Calculations on Ga6P4SbAs (Pm) with HSE06@PBE yield a computed minimum direct band gap of 1.228 eV.